Within r²SCAN, Sn2Ni9Sb (P4/mmm, no. 123) is found to have a mean Bader charge on nickel atoms of -0.17 e, a mean Bader charge on tin atoms of 0.57 e and a mean Bader charge on antimony atoms of 0.35 e.

Within r²SCAN, PdTi2N (Cmcm, no. 63) is found to have a mean Bader charge on titanium atoms of 1.51 e, a mean Bader charge on palladium atoms of -1.10 e and a mean Bader charge on nitrogen atoms of -1.91 e.

Within r²SCAN, GaCo4Ti (F-43m, no. 216) is found to have a mean Bader charge on titanium atoms of 1.41 e, a mean Bader charge on cobalt atoms of -0.37 e and a mean Bader charge on gallium atoms of 0.05 e.

Within r²SCAN, Ga2Pd2MgY (P-3m1, no. 164) is found to have a mean Bader charge on yttrium atoms of 1.76 e, a mean Bader charge on magnesium atoms of 1.59 e, a mean Bader charge on palladium atoms of -1.40 e and a mean Bader charge on gallium atoms of -0.28 e.